Simulation summary

Task: estimate the r2SCAN result for an O atom (bonded to 2 In and 1 Ga; 2.35 Å from the defect) at an O vacancy (charge 0; the missing O was bonded to 1 In, 1 Ga and 2 Zn; nearest metals In at 1.6 Å, Zn at 1.8 Å, Ga at 2.3 Å, Zn at 2.8 Å and Ga at 3.4 Å) in amorphous phase of InGaZnO$_4$ (270 K/ps quench) (remark: such values missed their lab check; a learned potential made the glass).
Answer: ¹⁷O quadrupolar coupling constant C_Q 6.57 MHz and electric-field-gradient (EFG) asymmetry η 0.71